PrFe(CN)6·4H2O (space group Cmcm) by r2SCAN+rVV10 → enthalpy of formation -0.5 eV per atom
orthorhombic K$_{2}$Pd$_{3}$S$_{6}$Th (space group Fmmm) by r2SCAN+rVV10 → enthalpy of formation -1.2 eV per atom
cubic MoTaV$_{4}$ (space group F$\bar{4}$3m) by r²SCAN → enthalpy of formation -0.1 eV per atom
orthorhombic CoF$_{5}$Mg (space group Immm) by r2SCAN+U → enthalpy of formation -2.8 eV per atom
YNi3Ga2 (space group P6/mmm) by r²SCAN → enthalpy of formation -0.6 eV per atom
rhombohedral Br$_{6}$PaPb (space group R$\bar{3}$) by r2SCAN+rVV10 → enthalpy of formation -1.4 eV per atom
RbKAgBi (space group Amm2) by r2SCAN+rVV10 → enthalpy of formation -0.4 eV per atom
tetragonal CaLa$_{2}$O$_{2}$ (space group I4/mmm) by r2SCAN+rVV10 → enthalpy of formation -2.4 eV per atom